| crystal | space group | system | theory | remark | binding energy to the step (from its best terrace site to its best step site, positive if it gathers at steps) [eV] | change in the step energy per length (on moving the Ga from the terrace to the step) [meV/Å] | log10 of the ratio of its best step site's occupancy to its best terrace site's (dilute Boltzmann estimate at 25 °C) | log10 of the ratio of its best step site's occupancy to its best terrace site's (dilute Boltzmann estimate at 200 °C) | log10 of the ratio of its best step site's occupancy to its best terrace site's (dilute Boltzmann estimate at 400 °C) |
|---|---|---|---|---|---|---|---|---|---|
| Cu | Fm$\bar{3}$m | gallium as a solute on the (111) face, close-packed, square-faceted A steps separated by 12.4 Å terraces on unreconstructed vicinal (557), one Ga for every 7.6 Å of step | RPBE on rescaled PBEsol geometries | the same calculation in r2SCAN+rVV10 missed its lab check; sensitive to the k-mesh; the binding is too near zero to tell its sign | 0.02 | -3 | 0.4 | 0.2 | 0.2 |